When the Ti-Cu-Sn compound Ti2CuSn [P4/mmm] is calculated with DFT-PBEsol, the electronic density of states near the Fermi level (within about 0.4 eV) is 1.011 states/eV per atom.

We ran N12 on a neutral B interstitial in Sc2ZrPd3 [P4/mmm] (24-atom cell) and found that its electronic density of states near the Fermi level (within about 0.4 eV) is 0.733 states/eV per atom.